We ran r²SCAN on LaNiRhIn<sub>2</sub> (space group P4/nmm, no. 129) and found that its interband ε2 (0.5 eV) is 77, its interband ε2 (0.75 eV) is 52, its interband ε2 (1 eV) is 40, its interband ε2 (1.25 eV) is 22, its interband ε2 (1.5 eV) is 20 and its interband ε2 (2 eV) is 18.
We ran r2SCAN+U shifted to the HSE06 gap on K<sub>2</sub>CuUCl<sub>8</sub> (space group P2/m, no. 10) and found that its refractive index at 589 nm (along b) is 0.79, its refractive index at 589 nm (at 38° from c) is 1.70 and its refractive index at 589 nm (at 46° from a) is 1.75.